Simulation summary

At the DFT-PBEsol level, the YCuTe2 (11-20) surface (space group P3m1, No. 156) (4.3 Å film) shows a specific surface energy of 0.47 J m⁻².